Calculations on a complex of F in an interstitial position and a vacancy in Si (charge -1, spin 1, about C3v symmetry, nucleus: Si with 4 Si at 2.35 to 2.36 Å, 3.89 Å from the atom with the most spin, mean of 3 alike) with PBEsol on HSE06 geometries yield a net spin within the atom's Voronoi cell of 0.027 electrons.
Calculations on a complex of H in an interstitial position and the Si vacancy in 3C-SiC in #216 (3C polytype, charge -1, spin 1, about C3v symmetry, nucleus: Si with 4 C at 1.83 to 1.91 Å, 1.83 Å from the atom with the most spin, mean of 3 alike) with DD-PBE0 on HSE06 geometries yield a net spin within the atom's Voronoi cell of 0.003 electrons.
Calculations on La replacing Hf in monoclinic HfO2 (charge +1, spin 1, about C1 symmetry, nucleus: Hf with 7 O at 2.02 to 2.29 Å, 3.92 Å from the atom with the most spin) with PBEsol on HSE06 geometries (remark: a lower, rearranged state exists) yield a net spin within the atom's Voronoi cell of 0.006 electrons.